DFT results

When PZT 50/50 (Pb2ZrTiO6) (Pmm2) (relaxed from Pm) is calculated with RPBE (remark: doubtful: it includes the strain energy of another functional's geometry), the energy of formation is -2.20 eV per atom.
When RuGa3 (P42/mnm) is calculated with PBEsol, the energy of formation is -0.40 eV per atom.